Simulation summary

When the reaction AlMe2* → AlMe* + Me* (further dissociation; following AlMe3 → AlMe2* + Me*; the grafted Al is bonded to two Si of the surface) on bare Si(100), with buckled dimers (p(2×2)) (1.18 nm² cell) is calculated with transition-state theory on rev-vdW-DF2//r²SCAN+rVV10 (remark: not checked against measurements), the barrier-crossing rate constant at 100 °C expressed as log10(k/s⁻¹) is 5.9, the barrier-crossing rate constant at 200 °C expressed as log10(k/s⁻¹) is 7.4, the barrier-crossing rate constant at 300 °C expressed as log10(k/s⁻¹) is 8.4 and the barrier-crossing rate constant at 400 °C expressed as log10(k/s⁻¹) is 9.0.

We ran PBEsol on HSE06 geometries on the (Hf_{La}–V_{La}) defect complex in hexagonal La₂O₃ (charge -1, spin 1/2, about C1 symmetry, nucleus: O with 1 Hf at 2.09 Å, 1 O at 2.20 Å and 2 La at 2.41 to 2.56 Å, part of the defect, 2.2 Å from the atom with the most spin) (remark: this charge is never the stable one; not fully relaxed) and found that its ¹⁷O isotropic hyperfine coupling constant is -47.5 MHz, its ¹⁷O anisotropic HFCC A_aniso (A∥ = A_iso + 2A_aniso) is -66.4 MHz, its ¹⁷O CQ is -6.54 MHz and its spin-up minus spin-down electron count in the atom's Voronoi cell is 0.443 electrons.

When C on O's site in Dy2O3 in Ia-3 is calculated with r²SCAN with HSE06 band edges (remark: an unsure finite-size correction; the host's gap may be too narrow; 4f levels left out), the (6+/4+) charge transition level above the VBM is 1.22 eV and the (6+/4+) charge transition level below the CBM is 4.23 eV.

We ran r²SCAN-D4//ωB97X-D3(BJ) on the gas-phase abstraction WH2Cp2 + Br → WHCp2 + HBr (remark: the same calculation in ωB97M-V missed its lab check on activation energies; the saddle lies below the separated products; strong spin-orbit coupling is left out) and found that its 298 K activation enthalpy for the doublet channel measured from the separated-reactant asymptote is -110.7 kJ mol⁻¹.